| Compound | Symmetry | Theory | Density [g/cm³] | Energy above competing phases [meV/atom] | Cohesive energy [eV/atom] | States at Fermi level [per eV per atom] |
|---|---|---|---|---|---|---|
| Zn4Ag3F12 | Im-3, no. 204 | r²SCAN | 5.52 | 21 | 3.39 | 0.77 |
| AuCs2H2 | I4/mmm, no. 139 | r²SCAN+rVV10 | 4.60 | 52 | 2.27 | 0.43 |